Crystal, Symmetry, Case, Method, Remark, Result, experimental value
Ta3TiC4, C2/m, "S substituting for C (next to 5 Ta and 1 Ti), 25% S", r2SCAN, -, D(E) averaged from about 0.4 eV below to about 0.4 eV above EF 0.393 states/eV per atom, -
rhombohedral MgIn₂Se₄, R-3m, "freestanding sheet, 1 layer", PBE+D3(BJ), -, nearest-neighbor distance averaged over all atoms 2.583 Å; height difference Δz between the highest and lowest atoms 10.20 Å; lattice parameter a 4.067 Å, -
trigonal CoI₂, P-3m1, -, LDA (VWN), -, net magnetic moment μ 0.34 μ_B/atom, -
rhombohedral ZnSiN₂, R-3m, -, PBE, -, lattice parameter a 2.842 Å; c-axis length 15.08 Å; volumetric mass density 5.738 g/cm3; nearest-neighbor distance averaged over all atoms 2.002 Å; average distance between Zn and its 6 nearest neighbours 2.224 Å, -
rhombohedral YGaO₃, R3c, -, PBE, -, calculated energy band gap 3.44 eV, -
PtTe₂, -, "substitutional indium on the platinum site (InPt) in a sheet, 14.3% In", PBE, -, height difference Δz between the highest and lowest atoms 3.096 Å; avg. dopant–NN distance (6 neighbors) 2.971 Å; relative variation of the area per atom -0.922 %, -
cubic Mn₃Ga, Fm-3m, -, PBEsol, not the ground state, lattice parameter a 5.670 Å; volumetric mass density 8.545 g/cm3; nearest-neighbor distance averaged over all atoms 2.455 Å; minimum atomic pair distance r_min 2.455 Å, "Mn3Ga (D0_3, Fm-3m): a = 5.91 Å (cubic, out-of-plane parameter, film on V (001)); Mn3Ga (tetragonal, I4/mmm): density 7184 kg/m³ (300 K, from X-ray cell)"
monoclinic PdSeO₃, P2₁/m, "freestanding sheet, 2 layers", rev-vdW-DF2, -, cleavage energy 0.41 J/m2, -
trigonal Sn₃SiGe₄, P3m1, "neutral germanium vacancy (VGe) (next to 3 Ge and 1 Si), 32-atom cell, from the pure elements", PET-OMat-S (machine-learned potential), -, defect formation enthalpy ΔHf 2.12 eV, -
Sb2Se3, Pnma, "sheet, 1 layer", PBE+D3(BJ), -, cleavage energy 0.54 J/m2, -
CsCl-type ScAl (110) surface, -, 16.6 Å film, WC, -, calculated energy band gap 0.00 eV, -
trigonal BaSr₂Ti₃O₉, P-3m1, "substitutional chlorine on the oxygen site (ClO) (site 2 of 2), 1 in 18", AM05+U, doubtful, M_tot per cell 0.119 Bohr magnetons; largest single-site spin moment (m_max) 0.040 Bohr magnetons, -